DFT results

We ran a learned potential, on a structure that the potential relaxed and DFT didn't on rhombohedral Li6MgNiCr6O14 [R-3] and found that its volume by a learned potential, on a structure that it relaxed and DFT didn't is 8.68 Å³ per atom, its formation energy by a learned potential, on a structure that it relaxed and DFT didn't is -2.357 eV per atom and its energy above rivals by a learned potential, on a structure that it relaxed and DFT didn't is 11 meV per atom.